Simulation summary

TiB2O5 in Pbcn, orthorhombic; hybrid DFT (HSE06); computed direct gap E_g^dir: 4.98 eV
Mn4VS5 in I4/m; hybrid DFT (HSE06); computed direct gap E_g^dir: 2.81 eV
La2Mg3Si3O12 in I41/acd, tetragonal; hybrid DFT (HSE06); computed direct gap E_g^dir: 5.47 eV
T′-La2PdO4; hybrid DFT (HSE06); computed direct gap E_g^dir: 1.45 eV; crystallographic density D_x: 7.22 g/cc; energy relative to the most stable decomposition products: 41 meV/atom; vs experimental value: density = 7.177 g/cm³ (powder, X-ray)